Simulation summary

Calculations on Cl_Se in Cu2CdSiS2Se2 in Fmm2 (sublattice concentration 1/8) with DFT-PBEsol yield a substitution energy of 1.05 eV.
With DFT (r2SCAN), we obtain for O_N (site 4 of 6) in HfZr4MoN6 in P3m1 (sublattice concentration 1/24) a substitution energy of -1.68 eV.
Calculations on Ba substituting for La (13-fold site) in La6CoTe2 in P31m (1 in 18) with hybrid DFT (HSE06) (remark: doubtful: the cells may differ in a second way, such as a distortion that only some of them made, so their differences needn't come from the stated change) yield a substitution energy of 0.50 eV.
With DFT (r2SCAN), we obtain for I_S (site 2 of 6) in Cd3Zn5S6Te2 in P3m1 (sublattice concentration 1/18) a substitution energy of 1.88 eV.
With DFT (r2SCAN), we obtain for In substituting for Al in LaYAgAl in P4mm (1 in 8) a substitution energy of -0.34 eV.
With DFT (r2SCAN), we obtain for Co_Cu (12-fold site) in Hf3Cu4Si2 in P-62m (sublattice concentration 1/12) a substitution energy of 0.03 eV.
Calculations on Ti_Sc in ScTaCr4 in F-43m (sublattice concentration 1/4) with DFT-PBEsol yield a substitution energy of -0.67 eV.
Calculations on Zn_Pd in Sc2Pd2Ag in P4/mbm (sublattice concentration 1/12) with DFT-PBEsol yield a substitution energy of 0.98 eV.